1. tetragonal ordered Na0.5Li0.5ScTe2 in P4/mmm, neutral vacant tellurium site (next to 2 Li and 4 Sc), 32-atom cell: RPBE density of states within about 0.4 eV of the Fermi energy 0.214 states/eV per atom